the Σ57 (774)[1$\bar{1}$0] symmetric tilt boundary of a bcc tungsten bicrystal was studied in r2SCAN (remark: not checked against measurements), where its work of separation equals 4.86 J/m².
the Σ13 (510)/[001] symmetric tilt boundary in a bcc molybdenum bicrystal was studied in PBEsol (remark: not checked against measurements), where its work of separation equals 5.17 J/m².
the Σ61 (650)[001] symmetric tilt grain boundary in fcc Cu was studied in RPBE (remark: not checked against measurements; a lower structure may exist; may depend on the cell's size), where its work of separation equals 2.36 J/m².
Σ3 [1$\bar{1}$0]((552)/(112)) asymmetric tilt GB of fcc Rh was studied in RPBE (remark: not checked against measurements), where its work of separation equals 3.67 J/m².